r2SCAN+rVV10 gives Mg2Hg3S5 [I-4m2, no. 119] a volume of 24.2 Å³/atom.